We ran HSE06 hybrid DFT on Be5Sc (#191) and found that its density of states within about 0.2 eV of the Fermi energy is 0.195 states/eV per atom.